When the gas-phase reaction VOI3 → VOI2 + I is calculated with PBE0-D3(BJ), the d_reactant(V-I), leaving ligand is 2.491 Å, the total Mayer-Wiberg bond order to the leaving ligand is 1.06, the relaxed force constant of the dissociating bond is 183 N/m, the QTAIM charge of the leaving ligand in the reactant is -0.35 e and the D_e (frozen fragment geometries) is 233 kJ mol⁻¹.